DFT results

O8SnZr3 in P-43m, #215 was studied in DFT-r2SCAN, where its lowest optical phonon at the zone centre (negative if imaginary) equals 116.3 cm⁻¹.

Within DFT-PBEsol, ordered Sn0.2Si0.3Ge0.5 in R3m, #160 (+1.5% shear strain between [0001] and [1-100]) is found to have a lowest optical phonon at the zone centre (negative if imaginary) of 36.00 cm⁻¹.

Ba4C2CuNaO10 in I-42m, #121 (at 12 GPa) was studied in DFT-r2SCAN, where its lowest optical phonon at the zone centre (negative if imaginary) equals 26.69 cm⁻¹, its mean electronic relative permittivity equals 3.675, its long-wavelength refractive index (mean over directions) equals 1.917 and its birefringence (extraordinary less ordinary index) equals -0.054.

NbScSi4Zr4 in P4/m, #83 was studied in DFT-PBEsol, where its lowest optical phonon at the zone centre (negative if imaginary) equals 123.6 cm⁻¹, its resistivity from phonons at 300 K (in the basal plane) equals 44.78 μΩ cm, its resistivity from phonons at 300 K (along c) equals 55.01 μΩ cm, its electron-phonon coupling constant λ equals 0.380 and its electrons' mean free path at 300 K equals 3.855 nm.

Ag3CuTi2 in P-6m2, #187 was studied in DFT-r2SCAN, where its lowest optical phonon at the zone centre (negative if imaginary) equals 36.12 cm⁻¹.

BaN2Si in I-42d, #122 was studied in SOGGA, where its lowest optical phonon at the zone centre (negative if imaginary) equals 82.05 cm⁻¹.

Within DFT-r2SCAN, CuIn3Sb2Te2 in P-4m2, #115 (-2% uniaxial strain along [100]) is found to have a lowest optical phonon at the zone centre (negative if imaginary) of 35.44 cm⁻¹.

Within DFT-HSE06, Ba5In in P4/mmm, #123 (-2.4% biaxial strain in the (100) plane) is found to have a lowest optical phonon at the zone centre (negative if imaginary) of 22.02 cm⁻¹.

Within DFT-r2SCAN, MgCdZnO3 in Imm2 is found to have a lowest optical phonon at the zone centre (negative if imaginary) of 82.44 cm⁻¹, a mean lattice thermal conductivity at 300 K of 18.91 W/(m K) and a mean lattice thermal conductivity at 300 K with a single isotope of each element of 20.03 W/(m K).

Within DFT-PBEsol, TiTaCoAl5 in P4/mmm (remark: not the ground state) is found to have a lowest optical phonon at the zone centre (negative if imaginary) of 111.7 cm⁻¹.

yttrium oxyorthogermanate in Cmc2_1, #36 (+1% biaxial strain in the (001) plane) was studied in DFT-PBEsol, where its lowest optical phonon at the zone centre (negative if imaginary) equals 87.05 cm⁻¹, its mean electronic relative permittivity equals 4.081 and its long-wavelength refractive index (mean over directions) equals 2.020. Measurements on unstrained Y2GeO5 (phase not stated) find a refractive index of 1.848.

Within DFT-r2SCAN, VPt2 in I4/mmm is found to have a lowest optical phonon at the zone centre (negative if imaginary) of 107.8 cm⁻¹.

LaScTe in P4/nmm was studied in DFT-PBEsol, where its lowest optical phonon at the zone centre (negative if imaginary) equals 70.74 cm⁻¹, its resistivity from phonons at 300 K (in the basal plane) equals 30.62 μΩ cm, its resistivity from phonons at 300 K (along c) equals 58.63 μΩ cm, its electron-phonon coupling constant λ equals 0.233 and its electrons' mean free path at 300 K equals 5.935 nm.

rubidium carbodiimide in C2/m, #12 was studied in PET-MAD-S 1.6 (machine-learned potential), where its lowest optical phonon at the zone centre (negative if imaginary) equals 52.09 cm⁻¹.

Within DFT-PBEsol, Cl5Na2OW in I4mm, #107 is found to have a lowest optical phonon at the zone centre (negative if imaginary) of -71.13 cm⁻¹.

Within SevenNet-0 (machine-learned potential), Cu2InGaSe4 in I-4 (+2% uniaxial strain along [110]) is found to have a lowest optical phonon at the zone centre (negative if imaginary) of 48.34 cm⁻¹.